Computed values

We ran PET-OMat-S (machine-learned potential) on hexagonal Pd3Ni3GeSi2 (space group P-6) and found that its volume per atom is 13.1 A^3/atom.

When orthorhombic K4BiPO5 (space group Amm2) is calculated with rev-vdW-DF2, the volume per atom is 21.4 A^3/atom.